## ordered Ga0.5Al0.5P in P-4m2
HSE06 with spin-orbit coupling where it matters, averaged at 300 K results
average effective mass of holes with the HSE06 hybrid functional: 0.58 m_e

## SrLaMgRuO6 in Pc
HSE06 with spin-orbit coupling where it matters, averaged at 300 K, over all directions results
remark: without spin-orbit coupling
average effective mass of holes with the HSE06 hybrid functional: 3.69 m_e

## InCdAgS3 in Cm
HSE06 with spin-orbit coupling where it matters, averaged at 300 K, over all directions results
average effective mass of holes with the HSE06 hybrid functional: 0.77 m_e

## YInS3 in P21/m
HSE06 with spin-orbit coupling where it matters, averaged at 300 K, over all directions results
average effective mass of holes with the HSE06 hybrid functional: 1.40 m_e

## CdSiAsP in I212121
HSE06 with spin-orbit coupling where it matters, averaged at 300 K, over all directions results
average effective mass of holes with the HSE06 hybrid functional: 0.386 m_e

## GaSiTe in R-3m
HSE06 with spin-orbit coupling where it matters, averaged at 300 K, over all directions results
average effective mass of holes with the HSE06 hybrid functional: 0.27 m_e

## ordered PbZr0.75Ti0.25O3 in Pm
HSE06 with spin-orbit coupling where it matters, averaged at 300 K results
average effective mass of holes with the HSE06 hybrid functional: 0.75 m_e

## In2TeS4 in I4/m
HSE06 with spin-orbit coupling where it matters, averaged at 300 K, over all directions results
average effective mass of holes with the HSE06 hybrid functional: 2.81 m_e

## tetradymite-type Sb2Te2Se
HSE06 with spin-orbit coupling where it matters, averaged at 300 K, over all directions results
average effective mass of holes with the HSE06 hybrid functional: 0.08 m_e

## In3AsSe2S in Cm, carriers: holes
HSE06 with spin-orbit coupling where it matters, averaged at 300 K, over all directions results
average effective mass of holes with the HSE06 hybrid functional: 0.58 m_e

## GeP2S6 in R3
HSE06 with spin-orbit coupling where it matters, averaged at 300 K, over all directions results
average effective mass of holes with the HSE06 hybrid functional: 1.84 m_e

## Ga2HgSe2 in R-3m
HSE06 with spin-orbit coupling where it matters, averaged at 300 K, over all directions results
average effective mass of holes with the HSE06 hybrid functional: 0.38 m_e

## AlCdCuS3 in Cm
HSE06 with spin-orbit coupling where it matters, averaged at 300 K, over all directions results
average effective mass of holes with the HSE06 hybrid functional: 0.84 m_e

## C2N2 in Pbca
HSE06 with spin-orbit coupling where it matters, averaged at 300 K results
average effective mass of holes with the HSE06 hybrid functional: 3.69 m_e

## defect chalcopyrite In2CdTe4, carriers: holes
HSE06 with spin-orbit coupling where it matters, averaged at 300 K, over all directions results
average effective mass of holes with the HSE06 hybrid functional: 0.44 m_e

## Ba2PrInTe5 in Cmc21
HSE06 with spin-orbit coupling where it matters, averaged at 300 K results
remark: without spin-orbit coupling
average effective mass of holes with the HSE06 hybrid functional: 0.72 m_e

## Ag2BeGeS4 in I-4, carriers: holes
HSE06 with spin-orbit coupling where it matters, averaged at 300 K, over all directions results
average effective mass of holes with the HSE06 hybrid functional: 1.185 m_e

## Al3CuAs2Se2 in P-4m2
HSE06 with spin-orbit coupling where it matters, averaged at 300 K, over all directions results
average effective mass of holes with the HSE06 hybrid functional: 0.80 m_e

## zinc-blende AlN, carriers: holes
HSE06 with spin-orbit coupling where it matters, averaged at 300 K, over all directions results
average effective mass of holes with the HSE06 hybrid functional: 1.39 m_e

## Bi3SbO7 in Cmcm, carriers: both
HSE06 with spin-orbit coupling where it matters, averaged at 300 K, over all directions results
average effective mass of holes with the HSE06 hybrid functional: 2.18 m_e

## In3ScS6 in R3
HSE06 with spin-orbit coupling where it matters, averaged at 300 K, over all directions results
average effective mass of holes with the HSE06 hybrid functional: 1.23 m_e

## antiperovskite Sr3GeO in Pnma
HSE06 with spin-orbit coupling where it matters, averaged at 300 K, over all directions results
average effective mass of holes with the HSE06 hybrid functional: 0.30 m_e

## In3AsP2 in Imm2, carriers: holes
HSE06 with spin-orbit coupling where it matters, averaged at 300 K, over all directions results
average effective mass of holes with the HSE06 hybrid functional: 0.455 m_e

## Ra4Hf3TiO12 in P4/mmm, carriers: holes
HSE06 with spin-orbit coupling where it matters, averaged at 300 K, over all directions results
average effective mass of holes with the HSE06 hybrid functional: 1.33 m_e

## AlZnAsS in R3m, carriers: holes
HSE06 with spin-orbit coupling where it matters, averaged at 300 K, over all directions results
average effective mass of holes with the HSE06 hybrid functional: 0.45 m_e

## Ti3PbO7 in P21/m
HSE06 with spin-orbit coupling where it matters, averaged at 300 K, over all directions results
average effective mass of holes with the HSE06 hybrid functional: 1.91 m_e

## NbO5As in P4/n, carriers: holes
HSE06 with spin-orbit coupling where it matters, averaged at 300 K, over all directions results
average effective mass of holes with the HSE06 hybrid functional: 2.93 m_e

## In5S5Cl in P21/m
HSE06 with spin-orbit coupling where it matters, averaged at 300 K, over all directions results
average effective mass of holes with the HSE06 hybrid functional: 1.21 m_e

## Be2MgP2 in P-3m1
HSE06 with spin-orbit coupling where it matters, averaged at 300 K, over all directions results
average effective mass of holes with the HSE06 hybrid functional: 0.67 m_e

## ordered AgInSe1.5S0.5 in C2
HSE06 with spin-orbit coupling where it matters, averaged at 300 K, over all directions results
average effective mass of holes with the HSE06 hybrid functional: 0.57 m_e

## ottemannite Sn2S3
HSE06 with spin-orbit coupling where it matters, averaged at 300 K results
average effective mass of holes with the HSE06 hybrid functional: 0.83 m_e

## MgCu2GeTe4 in I-42m, carriers: holes
HSE06 with spin-orbit coupling where it matters, averaged at 300 K, over all directions results
average effective mass of holes with the HSE06 hybrid functional: 0.45 m_e